Calculated properties

BaSbO(BO3) (space group Pnma), O vacancy, site 4c at 0.41 0.25 0.58 by r²SCAN with HSE06 band edges (remark: further charges may be stable) -> 0–0 transition energy for electron capture starting from charge state +1 2.54 eV, relaxation energy for electron capture in charge state +1 0.97 eV, average vibrational quantum for electron capture by a centre of charge +1 62 meV, lower limit on the Huang–Rhys factor for electron capture by a center of charge +1 15.8, classical nonradiative multiphonon (NMP) barrier for electron capture in charge state +1 0.63 eV, PL band maximum ħω_max for radiative capture of a CBM electron in charge state +1 1.57 eV
InTa(PO₄)₂(SO₄) (space group Cc), H at an interstitial site (Hᵢ) by r²SCAN with HSE06 band edges -> (+/0) level relative to the valence band maximum 3.69 eV, (+/0) level's depth below the conduction band minimum 1.35 eV
kesterite-type Ag₂ZnGeS₄, neutral Ge monovacancy (VGe), Ge-rich by r²SCAN -> E_f 4.0 eV
FePO4 (space group Cmcm), (010) surface, ending in half a plane of Fe over 2 O by r²SCAN+U -> energy of filled surface states above the top of the valence band 0.15 eV, average surface stress (f_xx + f_yy)/2 (positive in tension) -1.8 N/m
KBiP2S6 (space group P21), (001) surface, ending in half a plane of K over S, from the bulk band edges by r²SCAN -> VBM depth below vacuum 5.0 eV
Sc₂SeS₂ (space group Immm), S monovacancy (VS) by r²SCAN with HSE06 band edges (remark: further charges may be stable) -> (2+/+) level relative to the valence band maximum 1.55 eV, (2+/+) level's depth below the conduction band minimum 0.57 eV, (+/0) level relative to the valence band maximum 1.92 eV, (+/0) level's depth below the conduction band minimum 0.21 eV
scandium selenide (ScSe₂) (space group C2/m), Sc monovacancy (VSc) by r²SCAN with HSE06 band edges -> number of unpaired electrons in the -2 charge state 1, number of unpaired electrons in the -3 charge state 0.00
Ti-Pd compound Ti₃Pd₅ (space group P4/mmm), (100) face, Ti₂Pd₂ termination above TiPd₃ by r²SCAN -> electron work function 4.2 eV
lanthanum rhodium germanide (LaRh₂Ge₂) (space group I4/mmm), dilute Ir dopant by r²SCAN (remark: it replaces Rh; with a chemical potential of -1.11 eV for the replaced atom) -> dissolution energy from the elemental solute -0.88 eV
Bi3TaO7 (space group P-1), self-trapped hole by r²SCAN -> self-trapping energy E_ST 0.36 eV, trap level above the valence band edge 1.12 eV, strain energy of the distorted lattice 0.76 eV, barrier height for site-to-site hopping 0.12 eV
Pr-Pd-In compound Pr₂Pd₂In (space group P4/mbm), (201) face, Pd termination above Pr by r²SCAN -> surface energy 1.0 J/m2
GeO2 (space group P42/mnm), Mn migration by the interstitial mechanism, rutile, charge +3, unpaired electrons: 4 by r²SCAN -> [0 0 1] migration barrier 0.61 eV, migration barrier ΔE_m in all three dimensions (upper limit) 1.59 eV